Calculations on omega-Ti (under uniaxial strain of +1.2% in the [1$\bar{1}$00] direction) with PET-MAD-S 1.6 (machine-learned potential) (remark: without LO-TO splitting) yield a highest phonon wavenumber at q = 0 (without LO–TO splitting) of 218 cm^-1.
With HISS, we obtain for Pt4SeS3 in I-42m (remark: doubtful) a directionally averaged hole effective mass (harmonic mean) of 0.653 m₀.
With DFT (LDA), we obtain for Mn$_3$SnAs (manganese tin arsenide) in P$\bar{4}$m2, tetragonal a net magnetic moment μ of 0.0 μB/atom.
With PET-OMat-S (machine-learned potential), we obtain for LuNi$_2$Si$_2$ (lutetium nickel silicide) in I4/mmm, tetragonal (under uniaxial strain of +1% in the [100] direction) an atomic volume of 15 Å3/atom.
With MS0, we obtain for 2H delafossite AlAuO$_2$ a formation energy per atom of -2.0 eV/atom.
Calculations on the Pd-Cu compound PdCu$_2$ in C2/m, monoclinic (external pressure of 4 GPa) with hybrid DFT (HSE06) yield an electronic DOS in a window of about ±0.2 eV centered on the Fermi energy of 0.208 states/eV per atom.
Calculations on Hg$_4$Se$_3$Te in Pmm2, orthorhombic with PET-OMat-S (machine-learned potential) yield a B$_0$ of 40 GPa.
Experimentally, Si (diamond, Fd-3m) has a thermal conductivity of 150 W/(m K). Calculations on Si in P2$_1$/m, monoclinic with PET-OMAD-S (machine-learned potential) yield a mean κ$_{lat}$ (T = 300 K) of 37.64 W/m-K and an average κ$_L$ at 300 K (isotopically pure) of 38.57 W/m-K.